Formula	Symmetry	System	Method	Remark	Result
V2AlC	P63/mmc	Ni on V's site	PBEsol on r2SCAN geometries	not checked against measurements	solution energy of Ni relative to bulk Ni and bulk V 1.78 eV
palladium silicide	P-62m	-	r2SCAN meta-GGA	-	average Bader charge of Si 0.78 e
hydroxylated (0001) slab of wurtzite ZnO (bridging OH: 5.6 nm⁻²)	-	N atom (in C8H24N4Ta; bonded to 2 C and Ta, and to Zn of the surface) of the adsorbed product of the step O-H* + Ta(NMe2)5 → O-Ta(NMe2)4* + HNMe2, coverage 0.92 × 10¹⁴ cm⁻²	r2SCAN ΔSCF on r2SCAN+rVV10 geometries	its lab check passed, but had no case like this; the slab has an unscreened polarization field; the slab's own field lowers the top's lines by roughly 0.2 eV against the substrate's; the product may have lower forms	E_B(N 1s) (adsorbate-free surface E_vac = 0, calibrated to one experimental line) 400.92 eV
monoclinic zirconium dioxide	P21/c	pair made of a nitrogen-on-oxygen substitution and a scandium-on-zirconium substitution, charge +1, spin 1/2, on the O site with 3 Zr at a mean 2.09 Å, about C1 symmetry, nucleus: Zr with 6 O at 2.06 to 2.27 Å and 1 N at 2.25 Å, 2.25 Å from the atom with the most spin	DD-PBE0 on HSE06 geometries	the isotropic part is numerically unsure by about 3 MHz; the isotropic part lacks core polarization	isotropic ⁹¹Zr HFCC 10.6 MHz
amorphous ternary oxide containing indium and zinc in a mole ratio of 1 to 1	-	O atom (bonded to 3 In at 2.10 to 2.16 Å), pristine, quenched model 6	r2SCAN with semicore states	such values missed their lab check; a learned potential made the glass	electric quadrupole coupling constant C_Q of the O-17 nucleus 2.30 MHz
TaTiN2	I41/amd	germanium-on-tantalum substitution, atomically ordered alloy	optB86b-vdW on r2SCAN geometries	not checked against measurements	solution energy of Ge relative to bulk Ge and bulk Ta 3.92 eV
rhombohedral perovskite LAO	-	pair made of a fluorine-on-oxygen substitution and a nitrogen-on-oxygen substitution, charge 0, atom: N with 2 Al at 1.88 to 1.91 Å and 4 La at 2.52 to 2.76 Å, part of the defect	PBEsol ΔSCF on r2SCAN geometries	such values missed their lab check	N 1s BE shift referenced to the nitrogen-on-oxygen defect with charge -1 0.21 eV
P-precovered Rh(211) (3.7 P per nm²) with adsorbed RhCl2	-	1.07 nm² surface supercell	RPBE//rev-vdW-DF2	the same calculation in rev-vdW-DF2 missed its lab check on clean surfaces	E_form (ref. Rh(s), HCl(g), H2(g)) -0.57 eV; coverage-induced change in adsorption energy from the clean surface (positive if weaker) 0.89 eV
one C atom adsorbed on a monolayer of h-BN	-	-	transition-state theory on rev-vdW-DF2 with r2SCAN+rVV10's prefactor	the same calculation in r2SCAN+rVV10 missed its lab check on barriers; the adatom is metastable, as it's lower once it enters or rearranges the surface; assumes that the spin changes freely along the path	rate constant k_hop(25 °C) per path, easiest direction 220000 s⁻¹; rate constant k_hop(100 °C) per path, easiest direction 6.4e+06 s⁻¹; rate constant k_hop(250 °C) per path, easiest direction 2.9e+08 s⁻¹; rate constant k_hop(400 °C) per path, easiest direction 2.4e+09 s⁻¹
ruthenium	P63/mmc	atomic iodine adsorbed on the (0001) surface, unreconstructed, with the B step (close-packed, with a triangular microfacet), on the vicinal (01-19) surface with terraces 10.5 Å wide on average, between A and B steps in turn, one I per 8.1 Å of step, with I at the step, bonded to 1 Ru of the step's edge and 1 Ru of the terrace	DFT (PBEsol)	not checked against measurements; on a coarse k-mesh; may be a saddle	energy relative to the most stable step site 0.51 eV
N diffusion along the coincidence interface of Ru(0001) with β-Si3N4(0001)	-	matched at 25:3 surface cells, rotated by 30°, Si3N4 strained by 2.6% and 2.6%	r2SCAN meta-GGA	this method missed its lab check; an idealized interface	energy of substitutional N relative to the lowest-energy N configuration there 1.44 eV; energy of N in the interstitial position above its ground-state configuration there 0.00 eV
diffusion of subsurface F toward the W(110) surface	-	1.8 F atoms/nm², from the lowest-energy site at a depth of 2.15–4.3 Å to the lowest-energy site within 2.15 Å below the surface	BEEF-vdW on rescaled rev-vdW-DF2 geometries	not checked against measurements; not the effective barrier, as the route passes a lower minimum that would trap the atom	energy of the saddle point relative to the starting site, without zero-point energy 0.91 eV
amorphous In-Ga-Zn oxide (In:Ga:Zn = 3:1:1)	-	O atom (bonded to 2 In, 1 Ga and 1 Zn; 3.22 Å from the defect) at interstitial H (charge +1; as a hydroxyl; nearest metals Ga at 2.4 Å, In at 2.6 Å, Ga at 2.6 Å, In at 2.9 Å and In at 2.9 Å)	r2SCAN meta-GGA	such values missed their lab check; a learned potential made the glass	electric quadrupole coupling constant C_Q of the O-17 nucleus -2.59 MHz; η_Q 0.66
amorphous Si2N2O with 1.7 NH2, 3.4 OH and 3.4 NH per nm²	-	etch step (*NH)2(*O)Si(OH) + HCl(g) → (*NH)2SiCl(OH) + *OH (HCl breaking the Si-O back bond), at the Si that starts bonded to O at 1.62, O at 1.66, N at 1.70 and N at 1.73 Å, whose 1.66 Å bond breaks, 1.18 nm² cell	transition-state theory on rev-vdW-DF2//r2SCAN+rVV10	r2SCAN+rVV10 missed its lab check on barriers; a higher saddle may lie on the way; a proton is already shared or passed in the adsorbed state; its edge-sharing tetrahedra may be unusually reactive; one patch of a glass that a learned potential made; one site of one small amorphous model; the saddle covers only a later part of the step; the surface is metastable, as it has a lower form	log₁₀ of the surface reaction rate constant k (s⁻¹) from the adsorbed state at 25 °C -15.7; log₁₀ of the surface reaction rate constant k (s⁻¹) from the adsorbed state at 250 °C -3.4; log₁₀ of the surface reaction rate constant k (s⁻¹) from the adsorbed state at 600 °C 3.3
HfO2:(Mg,Mo) in the polar Pca2₁ phase, on 6.25% and 6.25% of cation sites respectively	-	zero stress, single Hf28Mg2Mo2O64 SQS, homogeneous polarization switching via Pbcm, O ions crossing the cation planes	HSE06 on r2SCAN+rVV10 geometries	-	computed band gap E_g (at the transition state) 3.11 eV
amorphous In-Ga-Zn oxide (In:Ga:Zn = 3:2:1)	-	O atom (bonded to 3 In and 1 Zn at 1.95 to 2.54 Å), defect-free, quenched sample 3	r2SCAN with semicore states	such values missed their lab check; a learned potential made the glass	electric quadrupole coupling constant C_Q of the O-17 nucleus 1.68 MHz